Computed values

At the transition-state theory on HSE06-D3(BJ)//r²SCAN+rVV10 level, the reaction O-H* + MoCl5 → O-MoCl4* + HCl at a full inhibitor layer of butylphosphonic acid (bound by BuPO3H2 + OH* → PC4H10O3* + H2O; 3.4 per nm²), less one molecule per cell, on a-SiO₂ (4.1 OH/nm²) (A = 1.45 nm², P = 10 Pa) (remark: not checked against measurements; from a constrained structure, not a true saddle; one patch of a glass that a learned potential made; the slab has a lower form; with estimated vibrations) shows a log10 of the forward rate constant from the adsorbed state (s⁻¹) at 400 °C of -2.4.

At the LAK on r²SCAN geometries level, an O atom (bonded to 3 In and 1 Ga; 3.70 Å from the defect) at interstitial H (charge -1; as a hydroxyl; nearest metals Ga at 2.5 Å, Ga at 2.7 Å, In at 2.7 Å, Zn at 2.7 Å and Ga at 2.8 Å) in amorphous InGaZnO₄ (remark: such values missed their lab check; a learned potential made the glass; it may ionize in a larger cell; metals trap two of the electrons, and in HSE06 such forms are almost never as stable as charge +1; includes a lasting rearrangement of the glass) shows a ¹⁷O QCC (C_Q) of 2.51 MHz.

At the HSE06 level, a substitutional Hf dopant in Si (lowest-energy configuration for each charge state) shows an isotropic elastic dipole in charge state 0 (positive for lattice expansion) of 9.3 eV.

According to one-shot HSE06 on r²SCAN+rVV10 orbitals and geometries, a free-standing HfO₂ slab (parent phase: tetragonal P42/nmc, orientation: (110), cation layers: 6) (indexing cell: 3.6 × 3.6 × 5.2 Å, surface substitution: O → 2 F, count on each face: 1 per 26 Å² cell) (remark: not checked against measurements; it may have no barrier to the lower form; the bare film was held to its symmetry; only metastable) has a substitution energy per O replaced with 2 F, relative to the clean slab, with HF as reactant and H₂O as by-product (negative if exothermic) of -2.508 eV and an ionization energy shift with respect to the bare film (referenced to the bulk band edge, average of both faces) of 0.34 eV.

At the r²SCAN+rVV10//rev-vdW-DF2 level, SiCl adsorbed on the Ru(0001) surface (remark: the same calculation in rev-vdW-DF2 missed its lab check) shows an energy of formation from SiH₄(g), HCl(g) and H₂(g) of -2.81 eV.

According to r²SCAN-D4//PBE0-D3(BJ), the gas-phase reaction ScCl3(CO) → ScCl3 + CO (remark: not checked against measurements) has a bond dissociation enthalpy at 298 K of 68.5 kJ mol⁻¹.

According to r²SCAN on r²SCAN+rVV10 geometries, a surface N atom (bonded to 2 H and Si, and to Hf of the adsorbate; donating an H bond to N; 0.1 Å below the adsorbate-free surface's top heavy atom; one of 3 alike) beside the adsorbed product of the step Hf-N-H* + TaCl5 → Hf-N-TaCl4* + HCl (earlier: HfCl4 binds at N-H and loses Cl as HCl, then NH3 replaces the grafted group's Cl with NH2, releasing HCl (three times)) on β-Si₃N₄ (0001) facet functionalized with NH₂ at 6.0/nm² and NH at 6.0/nm² (at a coverage of 0.67/nm²) (remark: the product may have lower forms) has an initial-state Bader charge of N (no core hole) of -1.64 e, a final-state partial charge on N from Bader analysis, including the charge of the core hole of -1.46 e and a full span of initial-state N 1s XPS shifts within the set of like atoms (highest − lowest) of 0.44 eV.